Crystal & Space group & Case & Functional & Result & observed \\
\hline
half-Heusler LiMgBi(110) surface & - & - & r2SCAN meta-GGA & ionization energy 4.36 eV & - \\
La2MgO4 & Cmce & ion: Cu, by: interstitial, directions: 1 & r²SCAN (on a learned potential's structures, which DFT didn't relax again where its forces were small, with any size correction from that potential's own relaxations) & E$_{m}$ (Cu_i, lowest-barrier path) 0.249 eV & - \\
La$_{2}$Pt$_{7}$In$_{12}$ & P$\bar{6}$, hexagonal & - & r2SCAN meta-GGA & shear modulus 21 GPa; modulus of elasticity in tension 59 GPa & - \\
Co$_{25}$Ni$_{4}$ & I$\bar{4}$3m, cubic & Sn in dilute solid solution & r2SCAN meta-GGA & Sn solution enthalpy 0.04 eV; enthalpy of solution of Sn at saturation 0.45 eV; ΔV per Sn atom 7.7 Å³ & - \\
Ba3Zn2P4 & C2/m & (11-2) surface & r2SCAN meta-GGA & surface energy 0.61 J/m^2 & - \\
Sr$_{7}$Pa$_{4}$MoF$_{44}$ & P1, triclinic & - & r2SCAN meta-GGA & crystallographic density D$_{x}$ 4.65 g cm⁻³; E$_{hull}$ (compound itself excluded from the hull) 40 meV atom⁻¹; cohesion energy 5.11 eV per atom & - \\
W2N & P63/mmc & - & DFT (PBEsol) & crystallographic density D$_{x}$ 17.65 g cm⁻³; Fermi-level density of states 0.61 per eV per atom & W2N (cubic, Fm-3m): density = 17.8 g/cm³ (298 K) \\
Bi$_{2}$FeO$_{6}$ & P321, trigonal & - & r²SCAN+rVV10 & E$_{form}$ -1.26 eV per atom & - \\